r2SCAN run on Sr7Sn(BO3)6 (space group R-3) finished: pressure shift rate of the highest-frequency vibrational mode = 2.6 cm-1/GPa, mode Grüneisen parameter γ of the highest optical phonon = 0.13, B = 67 GPa
r2SCAN+rVV10 run on Ga4Sb3As (space group I-42m) finished: pressure shift rate of the highest-frequency vibrational mode = 6.0 cm-1/GPa, mode Grüneisen parameter γ of the highest optical phonon = 1.46, minimum mode Grüneisen parameter γ_min (ω ≥ 50 cm-1) = -1.6, B = 60 GPa
r2SCAN run on LaPt4In (space group F-43m) finished: pressure shift rate of the highest-frequency vibrational mode = 3.3 cm-1/GPa, mode Grüneisen parameter γ of the highest optical phonon = 2.52, minimum mode Grüneisen parameter γ_min (ω ≥ 50 cm-1) = 2.1, B = 164 GPa
r2SCAN run on 1H-CaAlSi finished: pressure shift rate of the highest-frequency vibrational mode = 7.3 cm-1/GPa, mode Grüneisen parameter γ of the highest optical phonon = 0.88, minimum mode Grüneisen parameter γ_min (ω ≥ 50 cm-1) = 0.88, B = 55 GPa
r2SCAN run on TiNiSi-type LaPtSn (space group Pnma) finished: pressure shift rate of the highest-frequency vibrational mode = 2.9 cm-1/GPa, mode Grüneisen parameter γ of the highest optical phonon = 1.62, minimum mode Grüneisen parameter γ_min (ω ≥ 50 cm-1) = 1.6, B = 98 GPa
r2SCAN run on ζ-Fe2N-type W2C finished: pressure shift rate of the highest-frequency vibrational mode = 3.1 cm-1/GPa, mode Grüneisen parameter γ of the highest optical phonon = 1.47, minimum mode Grüneisen parameter γ_min (ω ≥ 50 cm-1) = 1.3, B = 352 GPa
r2SCAN run on SrCu4As2 (strontium copper arsenide) (space group R-3m) finished: pressure shift rate of the highest-frequency vibrational mode = 2.4 cm-1/GPa, mode Grüneisen parameter γ of the highest optical phonon = 1.01, minimum mode Grüneisen parameter γ_min (ω ≥ 50 cm-1) = 1.01, B = 86 GPa
r2SCAN run on SiO2 (space group Cmc21) finished: pressure shift rate of the highest-frequency vibrational mode = 2.5 cm-1/GPa, mode Grüneisen parameter γ of the highest optical phonon = 0.05, minimum mode Grüneisen parameter γ_min (ω ≥ 50 cm-1) = -1.5, B = 26 GPa; vs experiment: SiO2 (amorphous, fused quartz): bulk modulus = 36.5 GPa (approximate)
r2SCAN run on CsCl-type AgZn finished: pressure shift rate of the highest-frequency vibrational mode = 3.8 cm-1/GPa, mode Grüneisen parameter γ of the highest optical phonon = 2.60, minimum mode Grüneisen parameter γ_min (ω ≥ 50 cm-1) = 2.6, B = 108 GPa
r2SCAN run on Heusler Ni2NbGa finished: pressure shift rate of the highest-frequency vibrational mode = 2.1 cm-1/GPa, mode Grüneisen parameter γ of the highest optical phonon = 2.08, minimum mode Grüneisen parameter γ_min (ω ≥ 50 cm-1) = 2.08, B = 202 GPa
r2SCAN run on Pd5ZnSe (palladium zinc selenide) (space group P4/mmm) finished: pressure shift rate of the highest-frequency vibrational mode = 3.8 cm-1/GPa, mode Grüneisen parameter γ of the highest optical phonon = 2.64, minimum mode Grüneisen parameter γ_min (ω ≥ 50 cm-1) = 1.9, B = 152 GPa
r2SCAN run on A15 Nb3Rh finished: pressure shift rate of the highest-frequency vibrational mode = 0.7 cm-1/GPa, mode Grüneisen parameter γ of the highest optical phonon = 0.48, minimum mode Grüneisen parameter γ_min (ω ≥ 50 cm-1) = 0.48, B = 213 GPa